Simulation summary

formula, space group, case, method, remark, "adsorption energy per Cl atom relative to ½ Cl2 (negative = bound, no ZPE) [eV]"
titanium disilicide, "Fddd, orthorhombic", "freestanding 1.07-nm-thick (001)-oriented thin film, 5-atomic-layer slab with an ordered overlayer of 5.1 Cl atoms per nm² adsorbed on its upper surface, axes chosen so that a < b < c", PBEsol on rescaled r²SCAN geometries, not checked against measurements, -2.58